Calculated properties

revTPSS gives W$_4$S$_3$Se$_5$ in P3m1, No. 156 (-1% biaxial strain in the (0001) plane) a m$_h$* (harmonic average over directions) of 0.921 m_e.
DFT-LDA predicts that Sc$_2$GeSb$_2$Se$_7$ in P$\bar{3}$m1, No. 164 (+1.5% biaxial strain in the (0001) plane) (remark: doubtful) has a m$_h$* (harmonic average over directions) of 0.778 m_e.
DFT (PBEsol) gives SnO$_2$ in Pccn, No. 56 a m$_h$* (harmonic average over directions) of 0.960 m_e.
DFT (r2SCAN) predicts that kyanite (Al2SiO5) in P-1 (+3% uniaxial strain along [001], other dimensions held) has a m$_h$* (harmonic average over directions) of 2.433 m_e, an E$_{strain}$ of 8.855 meV atom⁻¹ and a σ$_{uniaxial}$ (tensile > 0) of 10.55 GPa.
DFT (r2SCAN) gives LaBi3O8 in Cm (+1.5% biaxial strain in the (100) plane) (remark: doubtful) a m$_h$* (harmonic average over directions) of 2.682 m_e.
GFN1-xTB (tight binding) gives WMo3S8 in Pmm2 (-1.2% biaxial strain in the (010) plane) (remark: doubtful: it relaxed to a cell whose proportions differ from the given one's by over 8%) a m$_h$* (harmonic average over directions) of 1.033 m_e, an E$_{strain}$ of 3.228 meV atom⁻¹ and a direction-averaged in-plane stress σ$_{ip}$ (positive for tension) of -2.499 GPa.
r²SCAN+rVV10 gives Ga4Se3S in P3m1 (-4.5% biaxial strain in the (0001) plane, other dimensions held) a m$_h$* (harmonic average over directions) of 0.380 m_e.
PW91 gives KScSn$_2$O$_6$ in Amm2, No. 38 a m$_h$* (harmonic average over directions) of 1.592 m_e.
DFT (PBE) gives GeSi$_2$ in Imma, No. 74 a m$_h$* (harmonic average over directions) of 0.174 m_e.
DFT-LDA gives CdSn$_2$ZnO$_4$ in Imm2, No. 44 (at 3 GPa) (remark: doubtful) a m$_h$* (harmonic average over directions) of 0.405 m_e.
DFT (r2SCAN) gives In$_2$ScAlN$_4$ in Cm, No. 8 (+1% uniaxial strain along [100]) (remark: doubtful) a m$_h$* (harmonic average over directions) of 1.483 m_e.
DFT (PBEsol) gives ordered In$_{0.5}$Al$_{0.5}$GaS$_3$ in Cm, No. 8 (-1.5% uniaxial deformation along [010]) (remark: doubtful) a m$_h$* (harmonic average over directions) of 1.600 m_e.